DFT results

At the optB86b-vdW on r²SCAN geometries level, a substitutional vanadium impurity at the Si site in nickel monosilicide (NiSi) (Pnma, orthorhombic) shows a V site moment, m(V) of 1.35 μ_B. According to optB86b-vdW on r²SCAN geometries, vacancy-mediated migration of vanadium in titanium trialuminide (TiAl3) (I4/mmm, tetragonal) (starting from V on Al's site and a vacancy of Al, whose lowest pair has V moved to Ti's site) has a local magnetic moment on V in the transition state of 0 μ_B.